Calculated properties

Within PET-MAD-S 1.6 (machine-learned potential), La6Bi3PTe2 in C2/m, #12 is found to have a compression modulus of 47 GPa. Within r²SCAN, MgCu2GeTe4 in Fmm2, #42 is found to have an a-axis length of 8.717 Å, a unit-cell edge length b of 8.719 Å, a cell length c of 11.97 Å, a density ρ of 5.364 g/cm^3 and a nearest-neighbor distance averaged over all atoms of 2.610 Å.